Ag dissolved interstitially in a-SiCN:H with 21% H, total cell charge 0, mean over cells of the lowest-energy site | DFT-r2SCAN (remark: this method missed its lab check; the glass is a bond-switching model; charge or spin leaves the guest in some cells; the guest binds to a flaw of the glass in some cells) | nearest-neighbor distance of Ag 1.94 Å